First-principles data

When KBa2PdH5 in I4/mcm (element: H, temperature: 600, vacancies: 2) is calculated with PET-MAD, by classical dynamics, the log₁₀ of the hydrogen self-diffusion coefficient (or its upper limit) from molecular dynamics with a universal machine-learning potential at 600 K with 2% of H sites vacant is -6.19 cm²/s, the log₁₀ σ_H (ionic, 600 K, 2% of H sites vacant, universal-potential MD, value or upper limit) is -1.33 S/cm and the E_a for H diffusion (2% H-site vacancies, uMLIP-MD) is 0.61 eV.